First-principles data

## pristine β-Si$_{3}$N$_{4}$(10-10), C atom (in C5H7O2; bonded to H and 2 C) of reacted acetylacetone (enol) (split into C5H7O2 (on Si) and H (on N)), coverage 0.76 per nm²
PBEsol ΔSCF on r²SCAN+rVV10 geometries results
remark: not checked against measurements; other products may be lower; less sure, as electrons probably drifted into a level that the hole pulls down
C 1s core-level shift (CLS) referenced to the C with H and 2 C as bonded neighbors in an isolated Hacac molecule: 0.29 eV

## fluorinated monoclinic HfO$_{2}$(-111) surface (18.3 F/nm²), C atom (bonded to O and 2 C; one of 2 alike) of intact adsorbed hexafluoroacetylacetone (enol), coverage 0.76 per nm²
HSE06 ΔSCF on r²SCAN+rVV10 geometries results
remark: not checked against measurements; the surface is metastable, as it has a lower form; a bond of the surface opens
core-level C 1s binding-energy shift (relative to C bonded to O and 2 C in gaseous Hhfac, a mean over 2 such atoms): 0.04 eV

## (101)-oriented α-cristobalite SiO$_{2}$ with a single-silanol surface concentration of 4.9 × 10¹⁴ cm⁻², C atom (in a molecule with no bond to the surface; bonded to 3 H and C; one of 6 alike) of intact adsorbed Mo(NtBu)2(NMe2)2, coverage 0.61 per nm²
HSE06 ΔSCF on r²SCAN+rVV10 geometries results
remark: not checked against measurements
core-level C 1s binding-energy shift (relative to C bonded to 3 H and C in gaseous Mo(NtBu)2(NMe2)2): 0.59 eV

## uncovered (0001) face of cobalt, C atom (in CH3; bonded to 3 H, and to 3 Co of the surface) of reacted ZnMe2 (split into CH3Zn (on Co) and CH3 (on Co)), coverage 1.19 per nm²
r²SCAN ΔSCF on r²SCAN+rVV10 geometries results
remark: not checked against measurements; other products may be lower
ΔBE C 1s + φ (ref. C bonded to 3 H and Zn in gaseous ZnMe2, φ of the adsorbate-free surface): -0.81 eV
initial-state part of the C 1s shift (relative to C bonded to 3 H and Zn in gaseous ZnMe2, after adding the adsorbate-free surface's work function): 2.30 eV
final-state (screening) part of the C 1s shift (relative to C bonded to 3 H and Zn in gaseous ZnMe2, after adding the adsorbate-free surface's work function): -3.11 eV

## uncovered (111) face of aluminum, C atom (in C2H5; bonded to 2 H and C, and to Al of the surface) of reacted GaEt3 (split into C4H10Ga (on Al) and C2H5 (on Al)), coverage 0.91 per nm²
RPBE ΔSCF on r²SCAN+rVV10 geometries results
remark: not checked against measurements; other products may be lower
core-level C 1s binding-energy shift (relative to C bonded to 2 H, C and Ga in gaseous GaEt3, after adding the adsorbate-free surface's work function): -2.26 eV

## bare, unpassivated (10-10) GaN, C atom (in C3H7O; bonded to 3 H and C; C-C 1.52 Å) of reacted iPrOH (split into C3H7O (on Ga) and H (on N)), coverage 1.01 per nm²
HSE06 ΔSCF on r²SCAN+rVV10 geometries results
remark: not checked against measurements; other products may be lower
carbon 1s binding-energy shift relative to gas-phase (CH3)2CHOH C bonded to 3 H and C, averaged over 2 such atoms: -1.39 eV

## hydroxyl-covered (0001) face of alpha-Al$_{2}$O$_{3}$ bearing 15.3 bridged OH groups per square nanometre, C atom (in C4H10AlO4; bonded to 2 O and 2 C) of the adsorbed product of the step O-AlMe(OiPr)* + O3 → O-AlMe(OCMe2-OOOH)* (earlier: AlMe2(OiPr) monomer binds at O-H and loses Me as CH4), coverage 0.73 per nm²
PBEsol ΔSCF on r²SCAN+rVV10 geometries results
remark: not checked against measurements; the product may have lower forms
C 1s BE shift from gas-phase DMAI (reference atom: C bonded to H, O and 2 C): -0.02 eV

## AlN(0001) surface with three F atoms per four surface Al atoms, C atom (bonded to 3 H and N; C-N 1.49 Å; one of 2 alike) of intact adsorbed Hf(NMe2)4, coverage 1.00 per nm²
r²SCAN ΔSCF on r²SCAN+rVV10 geometries results
remark: not checked against measurements; the slab has an unscreened polarization field; partly dissociated, with a bond stretched by over 18%; a bond of the surface opens
C 1s CLS referenced to C bonded to 3 H and N in free Hf(NMe2)4, average of 8 like atoms: 0.50 eV
initial-state effect on the C 1s CLBE shift, referenced to C bonded to 3 H and N in Hf(NMe2)4 vapor, mean over 8 such atoms: 1.83 eV
final-state effect on the carbon 1s binding-energy shift relative to carbon bonded to 3 H and N in gas-phase Hf(NMe2)4, averaged over 8 such sites: -1.33 eV

## clean NiSi(010) (Pnma setting, b the shortest axis), C atom (bonded to 2 H, N and C; one of 4 alike) of intact adsorbed Zr(NEtMe)4, coverage 0.44 per nm²
r²SCAN ΔSCF on r²SCAN+rVV10 geometries results
remark: not checked against measurements; the thin slab distorts; the surface is metastable, as it has a lower form; partly dissociated, with a bond stretched by over 18%; a charge-transfer final state, so the main line may lie higher
core-level C 1s binding-energy shift (relative to C bonded to 2 H, N and C in gaseous Zr(NEtMe)4, after adding the adsorbate-free surface's work function): 0.02 eV
final-state (screening) part of the C 1s shift (relative to C bonded to 2 H, N and C in gaseous Zr(NEtMe)4, after adding the adsorbate-free surface's work function): -1.45 eV

## nitrided SiO$_{2}$/4H-SiC (polar faces), C atom (bonded to 4 Si at 1.81 to 1.98 Å; 2.8 Å from the defect's centre; 1.3 Å into the 4H-SiC from the interface at the Si face (0001) of 4H-SiC) at interstitial H (charge +1; 1.5 Å into the amorphous SiO2 from the interface at the Si face (0001) of 4H-SiC) in a stack
r²SCAN ΔSCF on HSE06 geometries results
remark: atoms' shifts narrowly missed their lab check; one small model of the interface; includes a wider rearrangement of the stack; atoms move off their sites
ΔE$_{B}$(C 1s) relative to the same atom in the defect-free system: 2.36 eV

## uncovered (0001) face of ruthenium, C atom (bonded to 3 H and C, and to Ru of the surface) of intact adsorbed Mo(NtBu)2(NMe2)2, coverage 0.63 per nm²
PBEsol ΔSCF on r²SCAN+rVV10 geometries results
remark: not checked against measurements; partly dissociated, with a bond stretched by over 18%
core-level C 1s binding-energy shift (relative to C bonded to 3 H and C in gaseous Mo(NtBu)2(NMe2)2, after adding the adsorbate-free surface's work function): -0.44 eV

## 4H-SiC (P63mc), Ga on Si's site next to vanadium (V, which isn't a vacancy) on Si's site, 4H polytype, charge 0, on the Si site with 4 C at 1.89 to 1.90 Å and the Si site with 4 C at 1.88 to 1.89 Å, atom: C with 1 V at 1.87 Å, 2 Si at 1.87 Å and 1 Ga at 2.05 Å, 1.9 Å from the defect
HSE06 ΔSCF on r²SCAN geometries results
remark: such values missed their lab check
C 1s core-level shift relative to the same site in the perfect crystal: -0.20 eV
C 1s core-level binding energy shift relative to the average over C sites in the perfect crystal: -0.17 eV